First-principles data

r2SCAN+rVV10 gives Lu(OH)2Cl (space group Pnma) a mh* along c of 0.80 m₀, a hole eff. mass (a direction) of 3.8 m₀ and a hole eff. mass (b direction) of 4.7 m₀.

DFT-r2SCAN gives TlAl(BO3)2 (space group R-3, rhombohedral) an ab-plane hole mass of 2.1 m₀ and a mh* along c of 14 m₀.

r2SCAN+U gives V2O3 (space group P21/c) a hole eff. mass (a direction) of 3.1 m₀ and an effective mass of holes along c* of 9.2 m₀.

DFT-r2SCAN predicts that lanthanum bismuth oxide (La3BiO7) (space group Cmcm, orthorhombic) has a hole eff. mass (a direction) of 1.3 m₀, a hole eff. mass (b direction) of 3.4 m₀ and a mh* along c of 7.5 m₀.

DFT-r2SCAN predicts that CsNdP4O12 (space group P21, monoclinic) has a hole eff. mass (b direction) of 9.0 m₀ and a hole effective mass mh* at 3° from [100] of 22 m₀.

DFT-r2SCAN predicts that Na7O2I2Cl (space group I4/mmm) has an ab-plane hole mass of 6.0 m₀ and a mh* along c of 30 m₀.

DFT-r2SCAN predicts that AgMgAlCl6 (space group P-31c) has an ab-plane hole mass of 1.7 m₀ and a mh* along c of 1.1 m₀.

r2SCAN+rVV10 predicts that C14H4N2O8Pb2 (space group C2/c, monoclinic) has a hole eff. mass (b direction) of 1.9 m₀, a hole eff. mass (a direction) of 3.2 m₀ and an effective mass of holes along c* of 7.8 m₀.

r2SCAN+U gives lithium nickel cobalt oxide (Li3NiCo2O6) (space group C2/m, monoclinic) a hole effective mass at 5 degrees from the direction perpendicular to the bc plane of 1.6 m₀, a valence-band hole effective mass at an angle of 5° to c of 4.0 m₀ and a hole eff. mass (b direction) of 16 m₀.

r2SCAN+rVV10 gives rubidium gallium chloride (RbGaCl4) (space group Pnma, orthorhombic) a hole eff. mass (b direction) of 2.0 m₀, a mh* along c of 30 m₀ and a hole eff. mass (a direction) of 42 m₀.

r2SCAN+U predicts that ZrV3O9 (space group Cc) has a mh* at 3° from [10−1] of 7.0 m₀, a hole eff. mass (b direction) of 7.9 m₀ and a mh* at 19° from [101] of 9.4 m₀.

DFT-r2SCAN gives Al7BN8 (space group Cm, monoclinic) a hole eff. mass (a direction) of 0.54 m₀, a hole eff. mass (b direction) of 3.5 m₀ and an effective mass of holes along c* of 3.6 m₀.